DFT results

* Co2Fe4TeSe5 (space group Pmm2): r²SCAN E_f -0.33 eV/atom
* Mg2SbN3 (space group #136): HSE E_f -0.35 eV/atom
* ScTiS3 (space group #148): r²SCAN E_f -1.88 eV/atom
* SrSm2Se4 (space group #122): HSEsol E_f -2.22 eV/atom
* Cd2PI (space group #122): r2SCAN+rVV10 E_f -0.35 eV/atom
* GaTiSbO6 (space group P42nm): r2SCAN+U E_f -2.36 eV/atom
* YCu4Si3 (space group #123): r²SCAN E_f -0.38 eV/atom
* AgZn3 (space group #221): r²SCAN E_f 0.01 eV/atom [measured: AgZn3 (P63/mmc): formation enthalpy -21.8 kJ/mol, or -0.0564 eV/atom (298 K)]
* yttrium sesquisulfide (Y2S3) (space group #176): r²SCAN E_f -2.32 eV/atom [measured: Y2S3 (P21/m): formation enthalpy -1180 kJ/mol (298 K)]
* AlCr(BO3)2 (space group #148): r2SCAN+U E_f -2.80 eV/atom
* V2P3 (space group #12): r²SCAN E_f -0.72 eV/atom
* Sc4O4Se3 (space group #38): r²SCAN E_f -2.89 eV/atom
* Ta4BTe4 (space group #55): rev-vdW-DF2 E_f -0.42 eV/atom
* SrHf2N3 (space group #164): r²SCAN E_f -1.72 eV/atom
* NaPb2 (space group #164): GGA-PBEsol E_f -0.11 eV/atom
* CdInGaGeN4 (space group Pc): r²SCAN E_f -0.23 eV/atom
* V2CH (space group #156): r²SCAN E_f -0.51 eV/atom
* Sm6Ni20As13 (space group #174): r2SCAN+rVV10 E_f -0.76 eV/atom
* trifluorosulfonium tetrafluoroborate ((SF3)(BF4)) (space group #62): r2SCAN+rVV10 E_f -2.39 eV/atom [measured: (SF3)(BF4) (phase not stated): formation enthalpy -2025 kJ/mol, or -2.332 eV/atom (298 K)]
* K7NaNb8O16F16 (space group #6): r2SCANh E_f -3.12 eV/atom
* BaPtO3 (space group P63cm): r²SCAN E_f -1.74 eV/atom
* Ba6PtHf5O18 (space group R-3m): r²SCAN E_f -3.30 eV/atom
* Ba4IrIn (space group #15): r²SCAN E_f -0.31 eV/atom
* BT4 (BaTi4O9) (space group #59): r²SCAN E_f -3.39 eV/atom